Simulation summary

| Crystal | Symmetry | Case | Functional | Remark | Result |
|---|---|---|---|---|---|
| β-Ga2O3 (010) surface without adsorbates | - | Cl atom (in CH3AlCl; bonded to Al, and to Ga of the surface) of reacted AlMe2Cl (split into CH3AlCl (on Ga and O) and CH3 (on Ga)), coverage 0.73 per nm² | r²SCAN ΔSCF on r²SCAN+rVV10 geometries | its lab check passed, but had no case like this; the surface is metastable, as it has a lower form; other products may be lower | Cl 2p3/2 core-level binding energy (CLBE, from the surface's pre-adsorption vacuum level, aligned to one measured peak) 205.88 eV |
| GaAs(110) (clean surface) | - | surface Ga atom (bonded to 3 As, and to Cl of the adsorbate; 0.6 Å below the adsorbate-free surface's top heavy atom) beside intact adsorbed Cl2, coverage 0.74 per nm² | r²SCAN ΔSCF on r²SCAN+rVV10 geometries | its lab check passed, but had no case like this; at best metastable, as a reacted form is lower | Ga 2p3/2 binding energy shift relative to the substrate peak 0.27 eV; ΔBE_initial(Ga 2p3/2) vs. substrate peak 0.10 eV; Ga 2p3/2 XPS shift due to final-state effects, measured from the substrate's own peak 0.17 eV |
| IGZO | R3m, No. 160 | vacancy on Ga's site, ordered model, charge -3, no free-carrier scattering, averaged over directions | r²SCAN + T-matrix and Boltzmann transport | this method missed its lab check on dopants that give free carriers; the defect's scattering is probably a little low; the real, disordered material conducts heat much less well; a lower structure may have been missed; this charge state may not be the stable one | defect concentration at which κ_latt(300 K) is 50% below its defect-free value 2.9e+20 per cm³ |
| SiH2F adsorbed on Si-terminated ZrSi2(021) (c < a < b) | - | - | optB88-vdW//rev-vdW-DF2 | the same calculation in rev-vdW-DF2 missed its lab check | energy of formation from HF(g), SiH4(g) and H2(g) -2.20 eV |
| α-aluminum(III) oxide | R-3c, No. 167 | N interstitial defect (N_i), net spin 1 μB at charge +2 and 2 μB at charge +1 | HISS | the same atoms are lower as another defect; a lower electronic state was found; one vibration describes it poorly; the carrier changes its orbital on the way; such barriers missed their lab check, and real ones can be far lower | classical barrier for hole capture at charge state +1 (configuration-coordinate diagram) 0.02 eV |
| perovskite BaZrO3 with 2 Gd for Ba and 1 Ba vacancy in 8 formula units | - | lowest arrangement found, stress-free, space group Pmm2, pseudocubic axes a ≤ b ≤ c | LDA | the same calculation in PBEsol on the r2SCAN+rVV10 structure missed its lab check | optical dielectric constant ε_opt (E ∥ a) 4.79; high-frequency dielectric constant along b 4.88; high-frequency dielectric constant along c 4.87 |
| amorphous oxide with a metal composition of In:Ga:Zn = 5:1:3 | - | O atom (bonded to 4 In; 2.79 Å from the defect) at an O vacancy holding two H (charge 0; as two H on metals; the missing O was bonded to 2 In and 2 Zn; nearest metals In at 2.1 Å, Zn at 2.3 Å, In at 2.4 Å, Zn at 2.6 Å and Zn at 3.7 Å) | r2SCAN | such values missed their lab check; a learned potential made the glass; the sign means little, as η is near 1 | C_Q(¹⁷O) -2.57 MHz; EFG asymmetry parameter η 0.90 |
| Y,W-codoped polar orthorhombic HfO2 (Pca2₁) with 6.25% Y and 3.12% W on the cation sites | - | stress-free, one quasi-random Hf29Y2WO64 cell | PBEsol | not checked against measurements | bulk modulus K (VRH) 211 GPa; VRH shear modulus 108 GPa |